Co at the symmetric Σ7 [-111] tilt grain boundary on the (321) plane in bcc W (areal solute density 1/0.94 nm⁻²) was studied in RPBE (remark: the same calculation in r2SCAN missed its lab check), where its solute segregation energy to the lowest-energy site from a substitutional site in bulk W (negative if bound) equals -1.12 eV.